First-principles data

rutile TiO2 with 1 Lu for Ti and 1 interstitial H in 8 formula units, lowest arrangement found, stress-free, space group P1, the ideal rutile cell's axes a ≤ b, single domain at 0 K and fixed strain
functional: LDA
remark: the same calculation in r2SCAN+rVV10 missed its lab check; undoped rutile TiO2 comes out much too soft
average total (electronic + ionic) dielectric constant: 73.4
ε_s along a: 65.9
total (electronic + ionic) dielectric constant along b: 72.7
static permittivity ε_c: 81.6

the gas-phase dissociative ionization e⁻ + Ta(NMe2)5 → Ta(NMe2)4⁺ + NMe2 + 2 e⁻
functional: r2SCAN-D4//ωB97X-D3(BJ)
remark: not checked against measurements
0 K thermochemical limit for the reaction: 6.98 eV

the aqueous cleavage of the Si-O bond of SiF3-OSiH3 (a cluster model of SiO2) by H2PO4⁻, 3 further explicit waters, etchant at 1 mol/L, associative path
functional: r2SCAN-D4/SMD//B3LYP-D4
remark: this method missed its lab check; the change with temperature is unreliable
log10 of the Eyring rate constant per bond (s⁻¹) at 80 °C and 1 M etchant: 8.3
log10 of the Eyring rate constant per bond (s⁻¹) at 160 °C and 1 M etchant: 7.5

amorphous SiO2 with 4.1 OH per nm², reaction O-[C3H9Si]* + MoF6 → O-MoF5* + [C3H9Si]F at a full inhibitor layer of (dimethylamino)trimethylsilane (bound by SiMe3(NMe2) + H* → SiC3H9* + C2H7N; 2.8 per nm²), less one molecule per cell,, 1.45 nm² cell, gas at 10 Pa
functional: transition-state theory on optB88-vdW//r2SCAN+rVV10
remark: not checked against measurements; an unconfirmed saddle; one patch of a glass that a learned potential made; the separated products may be too high; the slab has a lower form; with estimated vibrations
log10(r_net / s⁻¹) per site at 250 °C, competing reactions neglected: -11.7
log10(r_net / s⁻¹) per site at 400 °C, competing reactions neglected: -9.1
log10(r_net / s⁻¹) per site at 550 °C, competing reactions neglected: -7.5

Σ17 (410)[001] symmetric tilt grain boundary in CsCl-type NiAl
functional: LAK + Landauer transport
remark: the same calculation in r2SCAN missed its lab check on pure metals' clean boundaries
AR: 0.635 fΩ m²
mean probability of electron backscattering at the interface: 38.6 %
Landauer conductance per unit area: 0.6076 ×10¹⁵ S/m²

Si-doped anatase TiO2 (1 Si replacing Ti per 8 f.u.), (101) film at +2% biaxial strain, space group Cm, the ideal anatase cell's axes
functional: PBEsol on r2SCAN+rVV10 geometries
remark: not checked against measurements
average Born effective charge of O along the a axis: -3.09 e
bb component of the Born effective charge tensor averaged over O sites: -2.96 e
Born effective charge along c averaged over all O ions: -2.70 e

the gas-phase dissociative ionization e⁻ + CH2ClI → CH2Cl⁺ + I + 2 e⁻
functional: PBE0-D3(BJ)//ωB97X-D3(BJ)
0 K thermochemical limit for the reaction: 10.92 eV

a-InGaZnO4 (cooling rate 270 K/ps), O atom (bonded to 2 Ga and 1 Zn; to 2 Ga and 2 Zn without the defect; 3.55 Å from the defect) at an O vacancy (charge 0; the missing O was bonded to 1 In, 1 Ga and 1 Zn; nearest metals Zn at 1.3 Å, Ga at 2.0 Å, In at 2.4 Å, Ga at 3.2 Å and Ga at 3.5 Å)
functional: r2SCAN
remark: such values missed their lab check; a learned potential made the glass; the sign means little, as η is near 1
¹⁷O quadrupolar coupling constant C_Q: -3.20 MHz
η_Q: 0.95

gold (Fm-3m, #225), oxygen interstitial (O_i), under 1 bar each of H2O and H2, if no compound forms
functional: r2SCAN
remark: this method missed its lab check on heats of solution
log₁₀ solubility of O (O/host atomic ratio) at 100 °C: -48.8
log₁₀ solubility of O (O/host atomic ratio) at 400 °C: -27.8
log₁₀ solubility of O (O/host atomic ratio) at 800 °C: -17.9

freestanding (100)-oriented HfO2 thin film 6 cation layers thick, cut from the ferroelectric orthorhombic Pca2_1 phase, polar axis c, at +1.5% biaxial strain, bare
functional: HSE06 on r2SCAN+rVV10 geometries
remark: this method missed its lab check; it may have no barrier to the lower form; only metastable; the k-mesh can miss a band edge
ionization energy from the bulk VBM averaged over both surfaces: 8.69 eV

amorphous indium gallium zinc oxide with an atomic ratio of In:Ga:Zn = 4:2:3, In atom (neighbours O at 2.09, 2.09, 2.12, 2.17 and 2.20 Å; nearest metal In at 3.05 Å; 2.41 Å from the defect) at interstitial H (charge +1; as a hydroxyl; nearest metals Zn at 2.4 Å, In at 2.4 Å, In at 2.7 Å, In at 2.8 Å and In at 3.0 Å)
functional: HSE06 ΔSCF on r2SCAN geometries
remark: not checked against measurements; a learned potential made the glass; without the cell's charged background, about 0.2 eV higher per unit of positive charge
In 3d core-level shift (CLS) from the mean In binding energy in the pristine film: -0.24 eV

the gas-phase reaction ZnHEt → ZnH2 + C2H4
functional: CCSD(T)//PBE0-D3(BJ)
remark: not checked against measurements
enthalpy of activation at 298 K (one step): 183.0 kJ mol⁻¹

the reaction Ru(EtCp)(dmpd)* → Ru(EtCp)* + dmpd* on Ru(0001) precovered with 5.0 H per nm², 1.59 nm² cell, dmpd: 2,4-dimethylpentadienyl
functional: r2SCAN+rVV10//rev-vdW-DF2
remark: the same calculation in rev-vdW-DF2 missed its lab check on clean surfaces' barriers; the search may have missed a lower arrangement of the layer; DFT didn't follow the whole path
barrier height from the adsorbed reactant to the transition state: 0.63 eV

TiN(001)/a-HfO2/TiN(001) MIM structure with 5.2 added oxygen atoms per nm², O atom (bonded to 1 Ti at 1.80 Å and 2 Hf at 2.10 to 2.50 Å; 2.8 Å from the defect's centre; 1.9 Å into the amorphous HfO2 from the electrode's outer plane) at O on N's site (in the electrode's outer plane) in a stack
functional: PBEsol ΔSCF on r2SCAN geometries
remark: atoms' shifts narrowly missed their lab check; one small model of the interface; the stack has a lower, rebuilt form; the shift's zero is unsure by a few tenths of an eV
ΔBE(O 1s) vs. the defect-free a-HfO2 average at 3–5.5 Å from the metal: -0.31 eV
initial-state binding-energy shift ΔE_init of O 1s w.r.t. the site average in pristine a-HfO2 at a distance of 3 to 5.5 Å from the metal: 0.42 eV
O 1s core-level shift due to final-state effects, taking as reference the mean line 3 to 5.5 Å from the metal in the defect-free amorphous HfO2 layer: -0.73 eV

gas-phase reaction InCl2(dmae) → InCl2 + dmae, dmae: 2-dimethylaminoethoxo
functional: a collision-limit estimate on r2SCAN-D4//PBE0-D3(BJ)
remark: not checked against measurements
upper-bound log10 k(p→∞) at 200 °C, with k in s⁻¹: -17.4
upper-bound log10 k(p→∞) at 300 °C, with k in s⁻¹: -10.8
upper-bound log10 k(p→∞) at 400 °C, with k in s⁻¹: -6.1

AlN (wurtzite), Li content 4.17% and P content 4.17% of cation sites, stress-free, one quasi-random Al44Li2P2N48 cell
functional: PBEsol
remark: the same calculation in r2SCAN+rVV10 missed its lab check
electromechanical coupling coefficient k_t²: 7.8 %

[Si(C2H4NO2)(OH)5]2- (solvent: water), octahedral, singlet, ligand bound by 1 amine N; ligand, in any protonation state: glycinate
functional: ωB97M-V/SMD//B3LYP-D4 with no outer waters
HOMO level: -9.480 eV
energy of the lowest unoccupied molecular orbital (which may be diffuse): 0.925 eV
continuum solvation energy: -869.0 kJ mol⁻¹
dipole moment relative to the centre of mass: 9.31 D

baddeleyite (zirconium oxide), germanium–vacancy defect pair (Ge_Zr–V_O), charge +2, on the O site with 3 Zr at 2.05 to 2.16 Å, atom: O with 1 Ge at 1.85 Å and 3 Zr at 2.19 to 2.71 Å, 1.8 Å from the defect
functional: r2SCAN
O Bader charge q (ground state): -1.35 e
Bader charge difference Δq of O (defective minus pristine crystal): 0.01 e

gas-phase abstraction Co(tmeda)Cl2 + H → Co(CH3N(CH3)CH2CHN(CH3)CH3)Cl2 + H2, tmeda: tetramethylethylenediamine
functional: ωB97M-V//ωB97X-D3(BJ)
remark: this method missed its lab check on transition metals' reaction enthalpies; spin-contaminated
heat of reaction ΔH at 298 K: -35.0 kJ mol⁻¹
Gibbs free energy change for the reaction at 100 °C and 1 bar: -47.6 kJ mol⁻¹
Gibbs free energy change for the reaction at 200 °C and 1 bar: -50.8 kJ mol⁻¹
Gibbs free energy change for the reaction at 300 °C and 1 bar: -54.0 kJ mol⁻¹
Gibbs free energy change for the reaction at 400 °C and 1 bar: -57.2 kJ mol⁻¹

gas-phase reaction Si(iBu)Cl3 → SiHCl3 + Me2C=CH2
functional: CCSD(T)//PBE0-D3(BJ)
remark: not checked against measurements
enthalpy of activation at 298 K (one step): 296.3 kJ mol⁻¹

cadmium telluride (F-43m, #216), 90° Shockley partial dislocation, Burgers vector 1/6⟨112⟩, line along ⟨110⟩, glide plane (111), core structure: glide set, unreconstructed, dipole array with cores 22 Å apart
functional: dielectric-dependent r2SCAN hybrid on r2SCAN geometries
remark: the same calculation in HSE06 missed its lab check; the cell has little or no gap, so it may not be converged
highest occupied electronic state of the two cores, referenced to the bulk valence band edge (bulk E_g = 1.82 eV): 1.15 eV
LUMO energy above the bulk valence-band edge, both cores considered, with a bulk bandgap of 1.82 eV: 1.63 eV

zirconium mononitride (Fm-3m, #225), V_N–C complex, C next to 6 Zr
functional: PBEsol on rescaled r2SCAN geometries
remark: not checked against measurements
interstitial C–vacancy binding energy without zero-point correction (positive = attractive): 5.89 eV
C–vacancy binding energy (relative to interstitial C, positive for attraction, with r2SCAN ZPE correction): 5.89 eV

one extra Ru atom in 7% F fluorosilicate glass (SiOF), charge +2, Fermi level at mid-gap, mean over cells' lowest sites
functional: HSE06 on r2SCAN geometries
remark: not checked against measurements; the glass is a bond-switching model
solution energy with a gas-phase Ru atom as reference: 0.15 eV

amorphous indium gallium zinc oxide with an atomic ratio of In:Ga:Zn = 2:2:1, O atom (bonded to 3 In and 1 Zn at 2.05 to 2.18 Å), defect-free, quenched sample 8
functional: HSE06 on r2SCAN geometries
remark: such values missed their lab check; a learned potential made the glass
¹⁷O quadrupolar coupling constant C_Q: -2.34 MHz

polar orthorhombic ZrO2 (space group Pca2_1) with 6.25% of the cations replaced by Ba and 6.25% by W, stress-free, one quasi-random Zr28Ba2W2O64 cell
functional: PBEsol
remark: not checked against measurements
mean high-frequency relative permittivity: 5.57

indium(III) antimonide (F-43m, #216), silicon replacing indium at the intrinsic stacking fault on the (111) plane, charge +1, relative to its site in the bulk on the polar fault's lower-energy side
functional: r2SCAN (VASP)
remark: not checked against measurements; the reference site may not be converged; uncertain by about 0.005 eV from the potential step across the fault
site energy at 0.5 Å from the fault center toward the cation face (hexagonal stacking): 0.010 eV
site energy at 3.3 Å from the fault center toward the anion face (hexagonal stacking): 0.030 eV
E_site at d = 4.3 Å from the fault center (cation-face side, cubic layer): 0.000 eV
site energy at 7.1 Å from the fault center toward the anion face (cubic stacking): 0.017 eV

acetone adsorbed on bare TiN(100), coverage 0.86 per nm², intact
functional: r2SCAN+rVV10
E_def(surface): 1.28 eV
adsorbate distortion energy: 2.78 eV
interaction energy between the deformed adsorbate and the deformed surface: -5.39 eV
adsorption energy contribution from nonlocal vdW correlation: -0.36 eV

CH3C(CH2)CH3 on Mo(321)
functional: detailed balance with unit sticking on optB88-vdW//rev-vdW-DF2
remark: the same calculation in rev-vdW-DF2 missed its lab check on binding energies
log10(k_des/s⁻¹) at 200 °C: -0.6
log10(k_des/s⁻¹) at 300 °C: 2.4
log10(k_des/s⁻¹) at 400 °C: 4.5

the gas-phase ligand exchange ReF6 + Al(CH3)3 → Re(CH3)F5 + Al(CH3)2F
functional: r2SCAN-D4//ωB97X-D3(BJ)
remark: not checked against measurements; strong spin-orbit coupling is left out
enthalpic barrier at 298 K from infinitely separated reactants along the doublet reaction path: 3.1 kJ mol⁻¹

L12 scandium trialuminide (Pm-3m, #221), scandium-site titanium (Ti_Sc)
functional: PBEsol
remark: not checked against measurements
ΔE_f at a hydrostatic volume change ΔV/V_0 = -1.5%: -57 meV
ΔE_f at a hydrostatic volume change ΔV/V_0 = +1.5%: 56 meV
E_f(ε) − E_f(0) for biaxial strain ε = -2% in the (001) plane: -128 meV
E_f(ε) − E_f(0) for biaxial strain ε = +2% in the (001) plane: 107 meV
formation energy relative to the unstrained crystal at -1% strain under [100] uniaxial stress: -25 meV
formation energy relative to the unstrained crystal at +1% strain under [100] uniaxial stress: 23 meV

gaseous Ta(C8H5F3NO)(OiPr)4 (C8H5F3NO has SMILES [O-]C(=Cc1ccccn1)C(F)(F)F), from the crystal with space group P21/c, 4 formula units per primitive cell, hypothetical packing copied from the Nb analogue
functional: rev-vdW-DF2
total dipole moment: 4.67 D
average length of the Ta–O bonds: 1.952 Å
average length of the Ta–N bonds: 2.367 Å

SrTiO3 perovskite, (110) film at -2% biaxial strain, space group Imm2, pseudocubic axes a ≤ b
functional: PBEsol
remark: the same calculation in r2SCAN+rVV10 missed its lab check; functionals disagree on whether it's polar; the cell is polar, so this may be a frozen ferroelectric's response; r2SCAN+rVV10 missed a lab check of how strain shifts anatase's soft mode; omits the quantum motion that keeps real SrTiO3 non-polar
soft-mode frequency ω_s in the a direction: 52 cm^-1
b-axis soft-mode frequency: 52 cm^-1
soft-mode frequency (E ∥ c): 133 cm^-1
soft-mode fraction of the ionic dielectric constant along a: 0.37
fractional soft-mode contribution to ε_ion along b: 0.35
fractional soft-mode contribution to ε_ion along c: 0.85